Calculated properties

When GaAu6CuBa2 (space group R-3m) is calculated with r2SCAN meta-GGA, the electrons per atom (filled shells, Ga 4s) is 1.3, the band centre from the Fermi level (filled shells, Ga 4s) is -7.49 eV, the electrons per atom (filled shells, Ga 4p) is 2.9 and the band centre from the Fermi level (filled shells, Ga 4p) is -3.47 eV. We ran r2SCAN meta-GGA on Ni3La2As (space group Fmmm) and found that its electrons per atom (filled shells, As 4s) is 1.5, its band centre from the Fermi level (filled shells, As 4s) is -11.29 eV, its electrons per atom (filled shells, As 4p) is 3.8 and its band centre from the Fermi level (filled shells, As 4p) is -3.48 eV. When AgPt8Ba3 (space group R3m) is calculated with r2SCAN meta-GGA, the electrons per atom (filled shells, Ba 5p) is 6.0, the band centre from the Fermi level (filled shells, Ba 5p) is -13.06 eV, the electrons per atom (filled shells, Pt 5d) is 9.1, the band centre from the Fermi level (filled shells, Pt 5d) is -2.87 eV, the electrons per atom (filled shells, Ag 4d) is 9.9 and the band centre from the Fermi level (filled shells, Ag 4d) is -4.20 eV. When CuPd14Ni (space group Amm2) is calculated with r2SCAN meta-GGA, the electrons per atom (filled shells, Ni 3d) is 8.6, the band centre from the Fermi level (filled shells, Ni 3d) is -2.41 eV, the electrons per atom (filled shells, Pd 4d) is 9.3, the band centre from the Fermi level (filled shells, Pd 4d) is -2.62 eV, the electrons per atom (filled shells, Cu 3d) is 9.8 and the band centre from the Fermi level (filled shells, Cu 3d) is -1.94 eV. We ran r2SCAN meta-GGA on Sc5As2Se (space group Pnma) and found that its electrons per atom (filled shells, Se 4p) is 4.6 and its band centre from the Fermi level (filled shells, Se 4p) is -5.54 eV. When InMnSc2C (space group P4/mmm) is calculated with r2SCAN meta-GGA, the electrons per atom (filled shells, In 5p) is 2.7, the band centre from the Fermi level (filled shells, In 5p) is -2.08 eV, the electrons per atom (filled shells, C 2p) is 3.6 and the band centre from the Fermi level (filled shells, C 2p) is -3.12 eV. When GaCoSm3S7 (space group P63) is calculated with r2SCAN meta-GGA, the electrons per atom (filled shells, Sm 5d) is 1.8, the electrons per atom (filled shells, Co 3d) is 7.4, the band centre from the valence band top (filled shells, Co 3d) is -2.44 eV, the electrons per atom (filled shells, Ga 4s) is 0.9, the band centre from the valence band top (filled shells, Ga 4s) is -7.96 eV and the electrons per atom (filled shells, Ga 4p) is 1.7. When SnInPt2 (space group Pmmn) is calculated with r2SCAN meta-GGA, the electrons per atom (filled shells, Pt 5d) is 9.0, the band centre from the Fermi level (filled shells, Pt 5d) is -3.56 eV, the electrons per atom (filled shells, In 5s) is 1.2, the band centre from the Fermi level (filled shells, In 5s) is -5.69 eV, the electrons per atom (filled shells, In 5p) is 1.9 and the band centre from the Fermi level (filled shells, In 5p) is -3.62 eV. We ran r²SCAN+rVV10 on TaTlOBr2Cl2 (space group C2) and found that its electrons per atom (filled shells, O 2p) is 4.8, its band centre from the valence band top (filled shells, O 2p) is -3.32 eV, its electrons per atom (filled shells, Br 4p) is 5.3, its band centre from the valence band top (filled shells, Br 4p) is -1.65 eV, its electrons per atom (filled shells, Cl 3p) is 5.3 and its band centre from the valence band top (filled shells, Cl 3p) is -2.31 eV. When SnInPt6 (space group P4/mmm) is calculated with r2SCAN meta-GGA, the electrons per atom (filled shells, Sn 5s) is 1.4, the band centre from the Fermi level (filled shells, Sn 5s) is -7.87 eV, the electrons per atom (filled shells, Sn 5p) is 2.5 and the band centre from the Fermi level (filled shells, Sn 5p) is -5.20 eV. When Ba2SrSbO6 (space group Fm-3m) is calculated with r2SCAN meta-GGA, the electrons per atom (filled shells, Ba 5p) is 5.9, the band centre from the Fermi level (filled shells, Ba 5p) is -11.10 eV, the electrons per atom (filled shells, Sb 5s) is 0.6, the band centre from the Fermi level (filled shells, Sb 5s) is -6.72 eV, the electrons per atom (filled shells, Sb 5p) is 1.0 and the band centre from the Fermi level (filled shells, Sb 5p) is -3.63 eV. We ran r²SCAN+rVV10 on SnH2I2 (space group C2/m) and found that its electrons per atom (filled shells, Sn 5s) is 1.9, its band centre from the valence band top (filled shells, Sn 5s) is -5.72 eV, its electrons per atom (filled shells, Sn 5p) is 1.7, its electrons per atom (filled shells, H 1s) is 1.0, its band centre from the valence band top (filled shells, H 1s) is -5.70 eV and its electrons per atom (filled shells, I 5p) is 5.2.